First-principles data

hydroxylated (101) face of α-cristobalite SiO2 with 4.9 OH nm⁻² present as single silanols, band of the symmetric B-O stretch of OH bonded to B (mixed with the Si-O stretch of O bonded to B and Si; motion of the slab's own bonds; one mode per cell) at the reacting site before the step B-O-H* + HfCl4 → B-O-HfCl3* + HCl (earlier: BCl3 binds at O-H and loses Cl as HCl, then H2O replaces the grafted group's Cl with OH, releasing HCl (twice)), A_cell = 1.6 nm² by r²SCAN+rVV10 (remark: less sure, as it couples to atoms that were held) => portion of the band attributable to the stated motion 29 %